Simulation summary

GW (G0W0 from PBE) predicts that GaAl2P3 [P3m1] (+3% uniaxial strain along [0001], other dimensions held) has a computed smallest direct gap of 2.770 eV. r2SCAN+rVV10 gives CdZn2O3 [P3m1] a computed smallest direct gap of 0.436 eV. HSE06 gives half-Heusler HfIrAs [F-43m] a computed smallest direct gap of 0.384 eV and a hole effective mass (harmonic mean over directions) of 0.152 m_0. GLLB-SC predicts that In2Al2P3As [P-4m2] (+3% uniaxial strain along [110]) has a computed smallest direct gap of 1.976 eV. RS-DDH gives RbKTe [P4/nmm] a computed smallest direct gap of 3.278 eV. LDA predicts that LiNbO2 [P6_3/mmc] has a computed smallest direct gap of 1.679 eV. GFN1-xTB (tight binding) predicts that B5P3AsSb [R3m] has a computed smallest direct gap of 1.919 eV. HSE06 predicts that Ba3HfZr2O9 [P-3m1] (+2.25% shear deformation between [0001] and [11-20]) has a computed smallest direct gap of 4.988 eV, a strain energy Es of 2.582 meV atom⁻¹ and a shear stress component of 2.507 GPa. HSE06 predicts that B5PAsSb3 [R3m] (under biaxial strain of +0.75% in the (10-10) plane) has a computed smallest direct gap of 1.718 eV, a strain energy Es of 1.698 meV atom⁻¹ and a direction-averaged in-plane stress σip (positive for tension) of 2.276 GPa. N12-SX gives SnPtS2TeSe [C2/m] (-2.4% uniaxial strain along [010]) a computed smallest direct gap of 1.547 eV. PBE0+SOC gives AgGa2PTe2 [I-4m2] a computed smallest direct gap of 1.397 eV. DD-RSH-CAM predicts that ZnCdBr4 [P2221] has a computed smallest direct gap of 5.601 eV.